Crystal, System, Method, Ionization energy [eV]
NaSbSeTe, "two-dimensional (2D) nanosheet, uniaxial strain of +1.2% parallel to the shortest primitive vector", r2SCAN+D3(BJ), 4.78
lithium scandium gallium sulfide Li3ScGa2S6, two-dimensional (2D) nanosheet, HSE06, 7.63